First-principles data

| Compound | Symmetry | Case | Method | Remark | Result |
|---|---|---|---|---|---|
| AlRu | Pm-3m, cubic | rearranged defect that replaces one Al with O | PBEsol + defect scattering theory | not checked against measurements; it's magnetic in only some functionals | residual resistivity in the dilute limit 15.6 μΩ cm per at.% |
| AlCu | C2/m, monoclinic | complex of a vacancy on the Cu sublattice and N at an interstitial site, empty 2a Cu site, setting with β = 125° | PBEsol + defect scattering theory | not checked against measurements | residual resistivity in the dilute limit (averaged over directions) 25.2 μΩ cm per at.% |